[binary-encounter-Bethe (BEB) theory on Hartree-Fock orbitals with an ωB97M-V threshold] gaseous B2Br4, name: diboron tetrabromide (remark: not checked against measurements): total ionisation cross section σ_ion for 100 eV electrons = 17.2 Å², total ionisation cross section σ_ion for 200 eV electrons = 12.9 Å², total ionisation cross section σ_ion for 500 eV electrons = 7.27 Å², total ionisation cross section σ_ion for 1000 eV electrons = 4.33 Å²
[r²SCAN-D4/SMD//B3LYP-D4 with no outer waters] aqueous conversion of [B(HPO4)(OH)2]⁻ (trigonal planar, singlet, ligand bound by 1 phosphoryl O, protonated at phosphoryl O) to [B(HPO4)(OH)2(H2O)]⁻ (tetrahedral, singlet, ligand bound by 1 phosphoryl O, protonated at phosphoryl O), balanced by liquid water; ligand, in any protonation state: phosphate (remark: not checked against measurements): standard-state Gibbs free energy change (25 °C) = 29.2 kJ mol⁻¹